{"formula": "monoclinic YSc₃In₂N₆", "sg": "C2", "case": "substitutional Hg on the In site (HgIn) (site 1 of 2), 16.7% Hg doping", "xc": "HISS", "remark": "doubtful: differences from other cells or methods may come from unequal k-meshes, smearings or other settings", "calculated max. energy gap near EF [eV]": 1.786, "calculated E_LUMO − E_HOMO [eV]": 0.000, "total spin magnetic moment of the cell [Bohr magnetons]": 1, "highest spin moment of any atom [Bohr magnetons]": 0.176}
{"formula": "monazite-type CaSO₄", "case": "substitutional vanadium on the S site, 1 out of 4", "xc": "HSE06", "calculated max. energy gap near EF [eV]": 3.143, "calculated E_LUMO − E_HOMO [eV]": 2.342, "total spin magnetic moment of the cell [Bohr magnetons]": 1, "highest spin moment of any atom [Bohr magnetons]": 0.747}
{"formula": "triclinic InAl₂As₃", "sg": "P1", "xc": "GGA-PBEsol", "calculated max. energy gap near EF [eV]": 0.891, "calculated E_LUMO − E_HOMO [eV]": 0.891}
{"formula": "chalcopyrite MgSiP2", "sg": "I-42d", "case": "Re substituting for Mg, 10% Re", "xc": "r2SCANh", "calculated max. energy gap near EF [eV]": 0.631, "calculated E_LUMO − E_HOMO [eV]": 0.000, "total spin magnetic moment of the cell [Bohr magnetons]": 1, "highest spin moment of any atom [Bohr magnetons]": 0.401, "expt.": "undoped MgSiP2 (chalcopyrite, I-42d): band gap = 2.03 eV"}